When KNdPdO₃ [C2/m, No. 12] is calculated with r2SCAN + SOC (remark: The undoped crystal's own electrons and holes change the coefficient by 10 μV/K or more up to 10¹⁸ per cm³ at 600 K and up to 10²⁰ at 900 K, and the second set's often at heavier doping and lower temperature too. Those values, of which some even have their sign reversed, hang on the gap, and on giving electrons and holes the same relaxation time. r2SCAN usually makes a gap too narrow. In the DFT code and without spin-orbit coupling, HSE06 gives these bands a gap of 2.35 eV), the undoped carriers of each sign (600 K) is 1.6e+17 per cm³ and the undoped carriers of each sign (900 K) is 4.1e+18 per cm³. We ran HSE06 + SOC on half-Heusler TiIrAs and found that its undoped carriers of each sign (900 K) is 1.4e+16 per cm³. When Cu₂MoS₄ [P-42m, No. 111] is calculated with HSE06 + SOC, the undoped carriers of each sign (900 K) is 4e+15 per cm³. We ran r2SCAN + SOC on Lu₃BiO₃ [C2/m, No. 12] (remark: The undoped crystal's own electrons and holes change the coefficient by 10 μV/K or more up to 10¹⁸ per cm³ at 300 K, up to 10¹⁹ at 600 K and up to 10²⁰ at 900 K, and the second set's often at heavier doping and lower temperature too. Those values hang on the gap, and on giving electrons and holes the same relaxation time. r2SCAN usually makes a gap too narrow. HSE06 gives these bands a gap of 0.48 eV) and found that its undoped carriers of each sign (300 K) is 6.9e+17 per cm³, its undoped carriers of each sign (600 K) is 2.1e+19 per cm³ and its undoped carriers of each sign (900 K) is 7.6e+19 per cm³. When ZrS₂ [R-3m, No. 166] is calculated with r2SCAN + SOC (remark: The undoped crystal's own electrons and holes change the coefficient by 10 μV/K or more up to 10¹⁸ per cm³ at 900 K, and the second set's often at heavier doping and lower temperature too. Those values hang on the gap, and on giving electrons and holes the same relaxation time. r2SCAN usually makes a gap too narrow. HSE06 gives these bands a gap of 1.58 eV), the undoped carriers of each sign (600 K) is 4.7e+15 per cm³ and the undoped carriers of each sign (900 K) is 2.9e+17 per cm³. When MgCd₇O₈ [P3m1, No. 156] is calculated with r2SCAN + SOC (remark: The undoped crystal's own electrons and holes change the coefficient by 10 μV/K or more up to 10¹⁹ per cm³ at 600 K and up to 10²⁰ at 900 K, and the second set's often at heavier doping and lower temperature too. Those values, of which some even have their sign reversed, hang on the gap, and on giving electrons and holes the same relaxation time. r2SCAN usually makes a gap too narrow. HSE06 gives these bands a gap of 1.45 eV), the undoped carriers of each sign (300 K) is 7.9e+14 per cm³, the undoped carriers of each sign (600 K) is 3.2e+17 per cm³ and the undoped carriers of each sign (900 K) is 3.2e+18 per cm³. When HgGa₄Sb₄Te [R3m, No. 160] is calculated with HSE06 + SOC, the undoped carriers of each sign (300 K) is 8.6e+14 per cm³, the undoped carriers of each sign (600 K) is 9.8e+16 per cm³ and the undoped carriers of each sign (900 K) is 8.4e+17 per cm³. When ScSeS [C2/m] is calculated with HSE06 + SOC, the undoped carriers of each sign (600 K) is 1.3e+16 per cm³ and the undoped carriers of each sign (900 K) is 5.4e+17 per cm³. When Ag₂HgGeTe₄ [I-4, No. 82] is calculated with r2SCAN + SOC (remark: The undoped crystal's own electrons and holes change the coefficient by 10 μV/K or more up to 10¹⁹ per cm³ at 300 K, up to 10¹⁹ at 600 K and up to 10²⁰ at 900 K, and the second set's often at heavier doping and lower temperature too. Those values, of which some even have their sign reversed, hang on the gap, and on giving electrons and holes the same relaxation time. r2SCAN usually makes a gap too narrow. HSE06 gives these bands a gap of 0.33 eV), the undoped carriers of each sign (300 K) is 7.2e+17 per cm³, the undoped carriers of each sign (600 K) is 4.3e+18 per cm³ and the undoped carriers of each sign (900 K) is 1.6e+19 per cm³. When PtS₂ [R-3m, No. 166] is calculated with r2SCAN + SOC (remark: The undoped crystal's own electrons and holes change the coefficient by 10 μV/K or more up to 10¹⁸ per cm³ at 900 K, and the second set's often at heavier doping and lower temperature too. Those values hang on the gap, and on giving electrons and holes the same relaxation time. r2SCAN usually makes a gap too narrow. HSE06 gives these bands a gap of 2.11 eV), the undoped carriers of each sign (900 K) is 5.3e+16 per cm³. We ran r2SCAN + SOC on Ga₄GeSb₂Se [I-42m, No. 121] (remark: The undoped crystal's own electrons and holes change the coefficient by 10 μV/K or more up to 10¹⁹ per cm³ at 600 K and up to 10¹⁹ at 900 K, and the second set's often at heavier doping and lower temperature too. Those values, of which some even have their sign reversed, hang on the gap, and on giving electrons and holes the same relaxation time. r2SCAN usually makes a gap too narrow. HSE06 gives these bands a gap of 0.58 eV) and found that its undoped carriers of each sign (300 K) is 2.3e+16 per cm³, its undoped carriers of each sign (600 K) is 1.1e+18 per cm³ and its undoped carriers of each sign (900 K) is 5.7e+18 per cm³. When As5Te7I [Cm] is calculated with r2SCAN + SOC (remark: The undoped crystal's own electrons and holes change the coefficient by 10 μV/K or more up to 10¹⁹ per cm³ at 600 K and up to 10²⁰ at 900 K, and the second set's often at heavier doping and lower temperature too. Those values, of which some even have their sign reversed, hang on the gap, and on giving electrons and holes the same relaxation time. r2SCAN usually makes a gap too narrow. HSE06 gives these bands a gap of 0.57 eV), the undoped carriers of each sign (300 K) is 2.2e+16 per cm³, the undoped carriers of each sign (600 K) is 2.9e+18 per cm³ and the undoped carriers of each sign (900 K) is 1.9e+19 per cm³. We ran HSE06 + SOC on Cu₂InGaTe₄ [I-4, No. 82] and found that its undoped carriers of each sign (600 K) is 6.3e+14 per cm³ and its undoped carriers of each sign (900 K) is 4.5e+16 per cm³. When SrYAuSe₃ [P2₁/m, No. 11] is calculated with r2SCAN + SOC (remark: The undoped crystal's own electrons and holes change the coefficient by 10 μV/K or more up to 10¹⁹ per cm³ at 600 K and up to 10¹⁹ at 900 K, and the second set's often at heavier doping and lower temperature too. Those values, of which some even have their sign reversed, hang on the gap, and on giving electrons and holes the same relaxation time. r2SCAN usually makes a gap too narrow. HSE06 gives these bands a gap of 0.91 eV), the undoped carriers of each sign (300 K) is 5.9e+15 per cm³, the undoped carriers of each sign (600 K) is 1e+18 per cm³ and the undoped carriers of each sign (900 K) is 7.4e+18 per cm³. When LaTiGe₃ [P6₃/mmc, No. 194] is calculated with r2SCAN + SOC (remark: The undoped crystal's own electrons and holes change the coefficient by 10 μV/K or more up to 10²¹ per cm³ at 300 K, up to 10²¹ at 600 K and up to 10²¹ at 900 K, and the second set's often at heavier doping and lower temperature too. Those values, of which some even have their sign reversed, hang on the overlap, and on giving electrons and holes the same relaxation time. HSE06 gives these bands no gap), the undoped carriers of each sign (300 K) is 1.3e+21 per cm³, the undoped carriers of each sign (600 K) is 1.3e+21 per cm³ and the undoped carriers of each sign (900 K) is 1.4e+21 per cm³. When In₂TeSe₂ [I4₁md, No. 109] is calculated with r2SCAN + SOC, the undoped carriers of each sign (900 K) is 1.5e+15 per cm³. When DyCuSn [P6₃mc, No. 186] is calculated with r2SCAN + SOC (remark: The undoped crystal's own electrons and holes change the coefficient by 10 μV/K or more up to 10²⁰ per cm³ at 300 K, up to 10²⁰ at 600 K and up to 10²¹ at 900 K, and the second set's often at heavier doping and lower temperature too. Those values, of which some even have their sign reversed, hang on the overlap, and on giving electrons and holes the same relaxation time. r2SCAN can close a real gap. In the DFT code and without spin-orbit coupling, HSE06 gives these bands no gap), the undoped carriers of each sign (300 K) is 4.3e+20 per cm³, the undoped carriers of each sign (600 K) is 4.6e+20 per cm³ and the undoped carriers of each sign (900 K) is 5.1e+20 per cm³. We ran r2SCAN + SOC on TmBi₂O₄Cl [P4/mmm, No. 123] and found that its undoped carriers of each sign (900 K) is 1.3e+15 per cm³. When Ba₂Ag₂SbP [P-6m2, No. 187] is calculated with HSE06 + SOC, the undoped carriers of each sign (300 K) is 4.7e+15 per cm³, the undoped carriers of each sign (600 K) is 6.8e+17 per cm³ and the undoped carriers of each sign (900 K) is 5.4e+18 per cm³. We ran r2SCAN + SOC on Sr₆SbP₃ [P2₁/m, No. 11] (remark: The undoped crystal's own electrons and holes change the coefficient by 10 μV/K or more up to 10¹⁸ per cm³ at 900 K, and the second set's often at heavier doping and lower temperature too. Those values hang on the gap, and on giving electrons and holes the same relaxation time. r2SCAN usually makes a gap too narrow. HSE06 gives these bands a gap of 1.28 eV) and found that its undoped carriers of each sign (600 K) is 2.6e+15 per cm³ and its undoped carriers of each sign (900 K) is 2.1e+17 per cm³. When Na₂AuAs [Cmcm, No. 63] is calculated with HSE06 + SOC, the undoped carriers of each sign (600 K) is 6.9e+16 per cm³ and the undoped carriers of each sign (900 K) is 1.3e+18 per cm³. When RbCuPdSe₅ [P2₁/m, No. 11] is calculated with r2SCAN + SOC (remark: The undoped crystal's own electrons and holes change the coefficient by 10 μV/K or more up to 10¹⁸ per cm³ at 900 K, and the second set's often at heavier doping and lower temperature too. Those values hang on the gap, and on giving electrons and holes the same relaxation time. r2SCAN usually makes a gap too narrow. HSE06 gives these bands a gap of 1.75 eV), the undoped carriers of each sign (600 K) is 6.1e+15 per cm³ and the undoped carriers of each sign (900 K) is 4.9e+17 per cm³. We ran r2SCAN + SOC on Ta₄Co₅As₅ [I-4, No. 82] (remark: The undoped crystal's own electrons and holes change the coefficient by 10 μV/K or more up to 10¹⁹ per cm³ at 900 K, and the second set's often at heavier doping and lower temperature too. Those values, of which some even have their sign reversed, hang on the gap, and on giving electrons and holes the same relaxation time. r2SCAN usually makes a gap too narrow. HSE06 gives these bands a gap of 1.81 eV; The holes are so heavy that they may hop rather than move in bands, which the calculation assumes) and found that its undoped carriers of each sign (900 K) is 5.6e+17 per cm³. When CdC6O4Cl2·3H2O [C2/c] is calculated with r2SCAN + SOC (remark: The undoped crystal's own electrons and holes change the coefficient by 10 μV/K or more up to 10¹⁸ per cm³ at 900 K, and the second set's often at heavier doping and lower temperature too. Those values hang on the gap, and on giving electrons and holes the same relaxation time. r2SCAN usually makes a gap too narrow. HSE06 gives these bands a gap of 2.11 eV; The holes are so heavy that they may hop rather than move in bands, which the calculation assumes), the undoped carriers of each sign (900 K) is 2.5e+17 per cm³.